First-principles data

Ti$_2$Ni$_3$Rh$_3$ (R$\bar{3}$m, no. 166) by PET-OMat-S (machine-learned potential) => lowest zone-centre optic mode frequency (negative when imaginary) 107.6 cm⁻¹
BaPtBiO$_6$ (P312, no. 149) by DFT (PBEsol) => near-Fermi-level density of states (DOS, window half-width ≈ 0.2 eV) 0.815 states/eV per atom